First-principles data

4H-silicon carbide, pair made of Ge substituting for Si and O substituting for C, 4H polytype, charge +1, spin 1/2, on the hexagonal site of C and the quasi-cubic site of Si, about Cs symmetry, nucleus: Si with 4 C at 1.87 to 1.89 Å, 3.09 Å from the atom with the most spin, mean of 2 alike; PBEsol on HSE06 geometries (remark: the isotropic part lacks core polarization); ²⁹Si a_iso: -21.1 MHz; axial spin-dipolar term b of the ²⁹Si A-tensor (A∥ = a_iso + 2b): -0.99 MHz